First-principles data

Rb5NaO2Te (P4/mmm), As incorporated on the Te sublattice (As_{Te}), on 1 of 4 sublattice sites; MS0; net magnetic moment of the simulation cell (spin only): 1 μB; largest on-site spin moment: 0.323 μB
β-Ta2N, Se incorporated on the N sublattice (Se_{N}) (site 2 of 2), on 1 of 9 sublattice sites; TM; density of states within about 0.4 eV of the Fermi energy: 0.422 states/eV per atom
Sc2InAlN4 (Pmm2); r²SCAN; heat of formation: -1.33 eV atom⁻¹
TaNb2Mo5 (I4/mmm), (100) surface, d_slab = 9.0 Å; PBEsol; density of states within about 0.2 eV of the Fermi energy: 0.784 states/eV per atom
RuCo6 (R-3m); PET-OMat-S (machine-learned potential); C44: 88.52 GPa; Hill-averaged Poisson ratio: 0.267
Ti6Ga2O (Fm-3m); HSE06 (remark: doubtful); directionally averaged hole effective mass (harmonic mean): 1.092 m0
Cs3Ag2Cl3Br2 (I4/mmm), (100) surface, 7.7 Å film; r²SCAN; EA: 2.46 eV
ZrPtPdIn (F-43m), (110) surface, d_slab = 9.3 Å; PBEsol; density of states within about 0.2 eV of the Fermi energy: 0.657 states/eV per atom